Calculated properties

According to DFT-r2SCAN, ScHfNi (Pnma) has a reflectance (450 nm) of 43 %, a reflectance (550 nm) of 44 %, a reflectance (633 nm) of 49 % and a reflectance (650 nm) of 50 %.
According to DFT-r2SCAN, PdPtAgAu (R3m) has a mean Bader charge (Pd) of 0.06 e, a mean Bader charge (Pt) of -0.17 e, a mean Bader charge (Ag) of 0.20 e and a mean Bader charge (Au) of -0.09 e.
According to r²SCAN+rVV10, GeBr3Cl (Pmn2_1) has a volume of 32.8 Å³/atom.
According to DFT-r2SCAN, ordered Hf0.5Ti0.5P (P-6m2) has a wavelength (dip in reflectance) of 420 nm and a reflectance (dip in reflectance) of 41 %.
According to r²SCAN with spin–orbit coupling, Pd(O2)F2 (P-1) has a valence spin splitting of 0.00 meV, a valence spin splitting coefficient α of 0.00 eV Å, a conduction spin splitting of 0.00 meV and a conduction spin splitting coefficient α of 0.00 eV Å.
According to r²SCAN+U, Bi2CoTiO6 (R3) has a quadrupole coupling size (Ti) of 15.7 MHz and a highest NQR line (Ti) of 3.37 MHz.
At the r²SCAN+rVV10 level, La4PCl5 (C2/m) shows a field gradient Vzz (P) of 0.80 ×10²¹ V/m² and a field gradient's asymmetry (P) of 0.51.
At the DFT-r2SCAN level, Ca2Ir2Sb (C2/c) shows a shear modulus of 40.5 GPa, a Young's modulus of 106 GPa, a Poisson ratio of 0.31, a density of 8.83 g/cm³, a hydrostatic bulk modulus of 88.4 GPa and a universal anisotropy index of 0.36.
At the DFT-r2SCAN level, PdCu6Au (P4/mmm) shows a formation energy of -0.08 eV/atom.
At the DFT-r2SCAN level, gamma-Na2ZrF6 shows a bulk modulus of 46 GPa.
According to DFT-HSE06, Pb3(IO3)2Cl4 (C2/c) has a calculated band gap of 4.39 eV.
According to r²SCAN+rVV10, Ac2SiBr2 (P-3m1) has an electron effective mass of 0.38 m_e.
At the DFT-r2SCAN level, Mo2RuB2 (Pnnm) shows a shear modulus of 166 GPa, a Young's modulus of 424 GPa, a Poisson ratio of 0.28, a density of 9.49 g/cm³, a hydrostatic bulk modulus of 318 GPa and a universal anisotropy index of 0.24.
According to r²SCAN+U+rVV10, Rb2MnBrCl5 (I4mm) has an energy above hull of 21 meV/atom and a density of 3.34 g/cm³.
According to r²SCAN+rVV10, C22H16Cl2CuN8O8 (P-1) has a distance to the next valence band of its spin of 0.05 eV and a distance to the valence top of the other spin of 0.02 eV.
At the r²SCAN shifted to the HSE06 gap level, RaPdTeO6 (P312) shows an onset of direct absorption at 1 per μm of 3.36 eV, a calculated onset above band gap of 0.08 eV, an onset of direct absorption at 10 per μm of 3.66 eV, a direct absorption at 589 nm of 0.00 per μm and an efficiency of an ideal solar cell 0.5 μm thick by direct absorption of 1.9 %.
At the r²SCAN+U level, 8H-Ba2CrTaO6 shows a distance to the next valence band of its spin of 0.00 eV.
At the DFT-r2SCAN level, Sc6Ni5Rh (Cmmm) shows an elastic constant (C44) of 52.1 GPa, an elastic constant (C55) of 52.1 GPa and an elastic constant (C66) of 45.7 GPa.
At the r²SCAN+rVV10 level, Sr3ScP3 (Pnma) shows a hole mass (along b) of 2.0 m_e, a hole mass (along c) of 2.6 m_e and a hole mass (along a) of 6.8 m_e.
At the r²SCAN+rVV10 level, Rb3InI4 (Cmmm) shows a formation energy of -1.39 eV/atom.
At the DFT-r2SCAN level, Sr2CaGa2 (R-3m) shows an electrons per atom (filled shells, Ga 4s) of 1.5, a band centre from the Fermi level (filled shells, Ga 4s) of -5.70 eV, an electrons per atom (filled shells, Ga 4p) of 3.1 and a band centre from the Fermi level (filled shells, Ga 4p) of -1.22 eV.
At the DFT-r2SCAN level, Nb3CP (Cmcm) shows a permittivity at 633 nm (ε1) of 1.5 and a permittivity at 633 nm (ε2) of 20.
According to r²SCAN with spin–orbit coupling, Sr3WN4 (C2/c) has a valence spin splitting of 0.00 meV, a valence spin splitting coefficient α of 0.00 eV Å, a conduction spin splitting of 0.00 meV and a conduction spin splitting coefficient α of 0.00 eV Å.
At the r²SCAN shifted to the HSE06 gap level, CsAc2(IO6)(O2) (P2/m) shows a refractive index at 589 nm (at 21° from a) of 1.87, a refractive index at 589 nm (at 37° from c) of 1.89 and a refractive index at 589 nm (along b) of 1.90.
According to r²SCAN+rVV10, K2YPaSe4 (P2/m) has a mean Bader charge (K) of 0.79 e, a mean Bader charge (Y) of 1.94 e, a mean Bader charge (Pa) of 1.91 e and a mean Bader charge (Se) of -1.36 e.
According to r²SCAN+rVV10, Tb5CuBi3 (P-62m) has an elastic constant (C11) of 120 GPa, an elastic constant (C12) of 63.9 GPa, an elastic constant (C13) of 35.2 GPa, an elastic constant (C33) of 116 GPa and an elastic constant (C44) of 26.7 GPa.
According to DFT-r2SCAN, K2Sn(OH)6 (R-3) has a hole mass (in the ab plane) of 8.8 m_e and a hole mass (along c) of 4.1 m_e.
According to r²SCAN+rVV10, Cs4Ce3YS8 (R-3m) has a distance to the next valence band of its spin of 0.00 eV and a distance to the valence top of the other spin of 0.03 eV.
According to DFT-r2SCAN, L12 HfIr3 has a states at the Fermi level of 0.66 per eV per atom.
According to DFT-r2SCAN, CaYCu4 (Imm2) has an absorption of a small sphere in water (400 to 700 nm) of 23 μm²/μm³ and an absorption of a small sphere in water (700 to 1350 nm) of 4.7 μm²/μm³.
At the r²SCAN+rVV10 level, GdIrBr6 (C2) shows a hole mass (at 3° from c) of 1.4 m_e, a hole mass (at 3° from the normal to the bc plane) of 1.8 m_e and a hole mass (along b) of 14 m_e.
At the DFT-r2SCAN level, PrSeF (P4/nmm) (remark: 4f levels left out) shows an energy above hull of 0.0 meV/atom and a density of 6.62 g/cm³.